LAK on r2SCAN geometries run on amorphous indium gallium zinc oxide with an atomic ratio of In:Ga:Zn = 4:1:1, In atom (bonded to 5 O; to 6 O without the defect; 2.43 Å from the defect) at an O vacancy holding one H (charge +1; as H on metal; the missing O was bonded to 2 In and 2 Ga; nearest metals Ga at 1.8 Å, Ga at 2.0 Å, In at 2.3 Å, In at 2.4 Å and Ga at 3.4 Å) (remark: such values missed their lab check, which had only other elements; a learned potential made the glass) finished: ¹¹⁵In nuclear quadrupole coupling constant (C_Q) = 229 MHz
HSE06 on r2SCAN geometries run on amorphous In-Ga-Zn oxide (In:Ga:Zn = 5:1:6), In atom (bonded to 6 O; to 5 O without the defect; 2.95 Å from the defect) at an O vacancy (charge +2; the missing O was bonded to 3 In and 1 Zn; nearest metals In at 2.4 Å, In at 2.5 Å, Zn at 2.7 Å, In at 2.9 Å and Zn at 3.1 Å) (remark: such values missed their lab check, which had only other elements; a learned potential made the glass; the sign means little, as η is near 1) finished: ¹¹⁵In nuclear quadrupole coupling constant (C_Q) = 309 MHz
HSE06 on r2SCAN geometries run on a-InGaZnO₄ cooled at a rate of 3 × 10¹² K/s, In atom (bonded to 5 O; to 6 O without the defect; 3.67 Å from the defect) at an O vacancy holding one H (charge -1; as H on metal; the missing O was bonded to 1 Ga and 2 Zn; nearest metals Ga at 1.8 Å, Zn at 2.0 Å, Zn at 2.7 Å, Ga at 3.0 Å and Ga at 3.3 Å) (remark: such values missed their lab check, which had only other elements; a learned potential made the glass; metals trap two of the electrons, and in HSE06 such forms are almost never as stable as charge +1; includes a lasting rearrangement of the glass) finished: ¹¹⁵In nuclear quadrupole coupling constant (C_Q) = -252 MHz
r2SCAN with semicore states run on amorphous indium gallium zinc oxide with an atomic ratio of In:Ga:Zn = 5:1:3, In atom (bonded to 6 O at 2.11 to 2.39 Å), quenched structure 4, no defects (remark: such values missed their lab check, which had only other elements; a learned potential made the glass) finished: ¹¹⁵In nuclear quadrupole coupling constant (C_Q) = -98 MHz
HSE06 on r2SCAN geometries run on amorphous indium gallium zinc oxide with an atomic ratio of In:Ga:Zn = 3:1:1, In atom (with a share of the trapped electrons; neighbours O at 2.16, 2.22, 2.25, 2.32 and 2.33 Å; nearest metal In at 2.88 Å; 1.8 Å from the defect) at an O vacancy (charge 0; the missing O was bonded to 3 In; nearest metals In at 1.7 Å, In at 1.8 Å, In at 2.2 Å, In at 3.2 Å and Ga at 3.6 Å) (remark: such values missed their lab check, which had only other elements; a learned potential made the glass) finished: ¹¹⁵In nuclear quadrupole coupling constant (C_Q) = 188 MHz, asymmetry parameter η of the electric field gradient tensor = 0.77
HSE06 on r2SCAN geometries run on amorphous In-Zn-O with In:Zn = 1:1, In atom (bonded to 5 O; 2.46 Å from the defect) at an O vacancy holding one H (charge -1; as H on metal; the missing O was bonded to 3 In and 1 Zn; nearest metals In at 1.7 Å, In at 2.3 Å, In at 2.5 Å, In at 2.5 Å and Zn at 3.5 Å) (remark: such values missed their lab check, which had only other elements; a learned potential made the glass; it may ionize in a larger cell; metals trap two of the electrons, and in HSE06 such forms are almost never as stable as charge +1; the sign means little, as η is near 1) finished: ¹¹⁵In nuclear quadrupole coupling constant (C_Q) = 164 MHz
r2SCAN with semicore states run on amorphous In-Ga oxide (In:Ga = 3:1), In atom (bonded to 6 O at 2.09 to 2.30 Å), defect-free, quenched sample 1 (remark: such values missed their lab check, which had only other elements; a learned potential made the glass) finished: ¹¹⁵In nuclear quadrupole coupling constant (C_Q) = 132 MHz
LAK on r2SCAN geometries run on amorphous indium gallium zinc oxide with an atomic ratio of In:Ga:Zn = 10:1:1, In atom (bonded to 5 O; to 6 O without the defect; 2.51 Å from the defect) at an O vacancy (charge +2; the missing O was bonded to 4 In; nearest metals In at 2.2 Å, In at 2.5 Å, In at 2.6 Å, In at 2.6 Å and In at 3.7 Å) (remark: such values missed their lab check, which had only other elements; a learned potential made the glass) finished: ¹¹⁵In nuclear quadrupole coupling constant (C_Q) = 176 MHz